First-principles data

We ran DFT (PBE) on BiI3 (bismuth(III) iodide) (No. 63) and found that its calculated E_g is 2.28 eV. Measurements on BiI3 (R-3) find an optical gap of 1.81 eV (298 K, absorption edge, 200 um thick, optical transmission). We ran hybrid DFT (HSE06) on Tl2TeCl6 (No. 225) and found that its calculated E_g is 3.19 eV. We ran DFT (PBE) on Nb6CoRh (Pm-3) and found that its calculated E_g is 0.00 eV. We ran PBE0 on NaSrFeIrO6 (R3) and found that its calculated E_g is 2.35 eV.